First-principles data

transition-state theory on r2SCAN+rVV10 with PBEsol's prefactor gives a Hf monomer at a close-packed step on Ta(110) (remark: this method missed its lab check on barriers; the program warned about an electronic state; the slab's magnetism may be an artefact) a per-path rate constant for hopping along the foot of the step at 25 °C of 850000 s⁻¹, a per-path rate constant for hopping along the foot of the step at 100 °C of 1.6e+07 s⁻¹, a per-path rate constant for hopping along the foot of the step at 250 °C of 4.3e+08 s⁻¹ and a per-path rate constant for hopping along the foot of the step at 400 °C of 2.7e+09 s⁻¹. transition-state theory on RPBE with r2SCAN+rVV10's prefactor gives a single Al adatom at an A-type step on Al(111) with 50% Ag in the edge row, at every other site (remark: the same calculation in r2SCAN+rVV10 missed its lab check on barriers; the adatom is metastable, as it's lower once it enters or rearranges the surface; the added element's arrangement is assumed) a per-path rate constant for hopping along the foot of the step at 25 °C of 4.4e+06 s⁻¹, a per-path rate constant for hopping along the foot of the step at 100 °C of 7.5e+07 s⁻¹, a per-path rate constant for hopping along the foot of the step at 250 °C of 1.9e+09 s⁻¹ and a per-path rate constant for hopping along the foot of the step at 400 °C of 1.2e+10 s⁻¹. transition-state theory on r2SCAN+rVV10 gives the isolated Zr adatom on Cu(111) at an A step (square microfacet) (remark: this method missed its lab check on barriers; the adatom is metastable, as it's lower once it enters or rearranges the surface) a per-path rate constant for hopping along the foot of the step at 25 °C of 1.5e+09 s⁻¹, a per-path rate constant for hopping along the foot of the step at 100 °C of 6.7e+09 s⁻¹, a per-path rate constant for hopping along the foot of the step at 250 °C of 3.6e+10 s⁻¹ and a per-path rate constant for hopping along the foot of the step at 400 °C of 9e+10 s⁻¹.